{"formula": "HfMoSe4", "sg": "P-3m1", "xc": "DFT (LDA)", "average DOS within approximately ±0.4 eV of the Fermi level [states/eV per atom]": 0.206}